First-principles data

[rev-vdW-DF2] decomposition SiCH₃* ⟶ CH₃* + Si* over Si-terminated CoSi₂(111) (remark: this method missed its lab check): reaction barrier measured from the adsorbed reactant = 1.54 eV
[r2SCAN+rVV10//rev-vdW-DF2] the reaction SiF2* → SiF* + F* on Si-terminated MnP-type RhSi(011) (axes b < a < c) (remark: the same calculation in rev-vdW-DF2 missed its lab check): reaction barrier measured from the adsorbed reactant = 0.58 eV, transition-state energy referenced to the vapor-phase reactant = -2.36 eV
[rev-vdW-DF2] Cl atom transfer from adsorbed SiH₂Cl to the Si-terminated Mo₃Si(110) surface, leaving SiH₂* (remark: this method missed its lab check): reaction barrier measured from the adsorbed reactant = 0.12 eV
[rev-vdW-DF2] the reaction CHCC(O)CHCCC* → CHCC(O)CHC* + C2* on Ir(211) (remark: this method missed its lab check): reaction barrier measured from the adsorbed reactant = 1.14 eV
[rev-vdW-DF2] reaction Mo((CH3)3CN)2(N(CH3)2)2* → Mo((CH3)3CN)2(CH3NCH2)(N(CH3)2)* + H* on Mo(110) precovered with 11.4 Si per nm², slab area 1.75 × 10⁻¹⁴ cm² per cell (remark: this method missed its lab check on clean surfaces' barriers; the surface itself rearranges; the barrier may be too high, as the path starts above the reactants' lowest state): reaction barrier measured from the adsorbed reactant = 1.11 eV
[r2SCAN+rVV10//rev-vdW-DF2] loss of one I atom from adsorbed Ti(NH₃)I₄ to the N/Ti-terminated TiN(100) surface, leaving Ti(NH₃)I₃* and I* (remark: the same calculation in rev-vdW-DF2 missed its lab check): reaction barrier measured from the adsorbed reactant = 0.50 eV
[optB88-vdW//rev-vdW-DF2] the reaction PtCl2* → PtCl* + Cl* on Si-terminated PtSi(011) (axes b < a < c) (remark: the same calculation in rev-vdW-DF2 missed its lab check; the surface itself rearranges): reaction barrier measured from the adsorbed reactant = 0.36 eV
[optB88-vdW//rev-vdW-DF2] reaction Ru(Me-amd)2* → Ru(Me-amd)* + Me-amd* on Ru(10-11), Me-amd: N,N'-dimethylacetamidinate (remark: the same calculation in rev-vdW-DF2 missed its lab check; a much lower path may exist; DFT didn't follow the whole path): reaction barrier measured from the adsorbed reactant = 1.58 eV
[RPBE//rev-vdW-DF2] reaction dmap* → CH3CHCH2N(CH3)CH3* + O* on Ni/Si-terminated NiSi(111), dmap: 1-dimethylamino-2-propoxide (remark: further bonds break past the saddle): reaction barrier measured from the adsorbed reactant = 1.16 eV
[rev-vdW-DF2] the reaction CHNH* → HCN* + H* on Co(0001) (remark: this method missed its lab check): reaction barrier measured from the adsorbed reactant = 1.14 eV
[optB88-vdW//rev-vdW-DF2] reaction Co(iPr-dad)2* → Co(CH3CH(CH3)NCHCHNC(CH3)CH3)(iPr-dad)* + H* on Al/Co-terminated CoAl(110), iPr-dad: 1,4-diisopropyl-1,4-diazabutadiene (remark: the same calculation in rev-vdW-DF2 missed its lab check; the program warned about an electronic state): reaction barrier measured from the adsorbed reactant = 0.22 eV, transition-state energy referenced to the vapor-phase reactant = -1.85 eV
[optB88-vdW//rev-vdW-DF2] dissociation of H from adsorbed BHOC(CF₃)(CHC(CF₃)(O)), leaving BOC(CF₃)(CHC(CF₃)(O))* with H* also adsorbed, at Rh(211) (remark: the same calculation in rev-vdW-DF2 missed its lab check): reaction barrier measured from the adsorbed reactant = 0.10 eV